Computed values

| Formula | Symmetry | Functional | Result |
|---|---|---|---|
| cubic In2O4Sr | No. 227 | r2SCAN+rVV10 | net spin moment 0.00 μB/atom |
| half-Heusler PdSbSc | No. 216 | r2SCAN meta-GGA | modulus of rigidity (G) 51 GPa; Young's modulus 132 GPa |
| tetragonal Ge2LuMn2 | No. 139 | r2SCAN meta-GGA | density 8.28 g/cm³; energy relative to competing phases -18 meV/atom; cohesive energy 4.21 eV atom⁻¹; total density of states (TDOS) at EF 0.62 per eV per atom |
| triclinic As2O10Zn5 | No. 2 | r2SCAN+U+rVV10 | net spin moment 0.00 μB/atom |
| monoclinic AuBaO2 | No. 12 | r2SCAN meta-GGA | formation energy -1.63 eV atom⁻¹ |
| (001) orthorhombic C2CaO6Sr surface | No. 26 | r2SCAN meta-GGA | surface energy γ 0.60 J/m² |
| (01-14) trigonal N4O2Ti9 surface | No. 165 | r2SCAN meta-GGA | work function φ 3.04 eV |
| orthorhombic CoPd2Rb2S4 | No. 69 | HSE06 hybrid DFT | volume 24.7 Å³ per atom |